DFT (r2SCAN) run on amorphous In-Ga-Zn oxide (In:Ga:Zn = 1:1:4), Zn atom (bonded to 4 O; 3.92 Å from the defect) at an O vacancy (charge 0; the missing O was bonded to 1 In and 3 Zn; nearest metals Zn at 1.5 Å, Zn at 1.7 Å, Zn at 1.8 Å, In at 2.3 Å and Zn at 3.3 Å) (remark: such values missed their lab check; a learned potential made the glass) finished: quadrupole coupling C_Q of ⁶⁷Zn = 17.9 MHz, field-gradient asymmetry η = 0.69
PBE0-D3(BJ) run on gaseous GaCl2(OAc) finished: dipole moment = 3.94 D, HOMO energy = -9.13 eV, computed HOMO-LUMO gap = 8.04 eV, zero-point energy = 143.2 kJ/mol, standard entropy at 298 K = 410 J/(mol K), harmonic wavenumber of the strongest infrared band = 1541 cm-1